First-principles data

Within GGA-PBEsol, Mn5Si3-type Nb₅Si₃ (-3% equibiaxial strain in (112̄0), other strain components zero) is found to have a strain energy E_s of 44.62 meV per atom and an average in-plane stress (tensile positive) of -15.75 GPa.